First-principles data

monoclinic SrLi2GeS2Se2 (#5), -1% isotropic strain within the (001) plane
functional: r2SCAN+D3(BJ)
calculated bandgap energy: 2.03 eV

tetragonal GeSi2C2Sn (#119)
functional: OFR2
calculated bandgap energy: 0.00 eV

tetragonal Sr2Ca2Bi2S (#139), uniaxial strain ε = -3% along [001]
functional: HSE06 hybrid DFT
calculated bandgap energy: 1.08 eV

tetragonal Sr2ScAgF8 (#139)
functional: MS0
calculated bandgap energy: 3.56 eV

orthorhombic HfSi2GeO8 (#35), pressurized to 4.5 GPa
functional: HSE06 hybrid DFT
calculated bandgap energy: 4.76 eV

tetragonal TaVSn2 (#107), pressurized to 3 GPa
functional: HSE06 hybrid DFT
calculated bandgap energy: 0.00 eV

rhombohedral NaH3N3C3O3Cl (#160)
functional: HSE06 hybrid DFT
calculated bandgap energy: 6.40 eV

α-AuTi3 (Pm-3m)
functional: HSE06 hybrid DFT
calculated bandgap energy: 0.00 eV
lab value: AuTi3 (A15, Pm-3n): band gap 0 eV (a metal, no gap)